Computed values

Formula; Space group; Case; Functional; Remark; Result; measured
ZrSiC2; P3m1; -; GW (G0W0@PBE); -; theoretical minimum vertical band gap 1.623 eV; -
In₈N₇Sb; Cm; -; revPBE+D3(BJ); -; electronic density of states near the Fermi level (within about 0.4 eV) 0.088 states/eV per atom; -
AlCOSc; R3̄m; -; LDA; -; theoretical VBM–CBM gap 0.31 eV; -
KBiO2; R-3m; -; PBE; -; theoretical minimum vertical band gap 1.719 eV; -
body-centered cubic Mo; -; -; PBEsol; -; "unit-cell edge length a 3.132 Å; mass per unit volume 10.37 g cm⁻³; ⟨d_NN⟩ 2.713 Å"; a = 3.147 Å (bcc, powder, 298 K, filings annealed 1000 C for 3 h), density 10.22 g/cm³ (bcc, 293 K)
HfNbCl6; Fm-3m; -; SevenNet-0 (machine-learned potential); without LO-TO splitting; highest phonon wavenumber at q = 0 (without LO–TO splitting) 356 cm^-1; -
N₂O₃Ti₃; Cm; +1% (010) biaxial strain; r²SCAN; -; "unit-cell edge length a 9.802 Å; b 3.800 Å; c lattice constant 9.943 Å; mass per unit volume 3.939 g cm⁻³; ⟨d_NN⟩ 1.941 Å; d_min(N–first shell) 1.968 Å"; -
ordered AlP₀.₅As₀.₅; R3m; +1.5% strain applied along the [0001] axis; PET-MAD-S 1.6+D3(BJ) (machine-learned potential); -; "strain energy E_s 2.020 meV per atom; σ (uniaxial, tension positive) 2.029 GPa"; -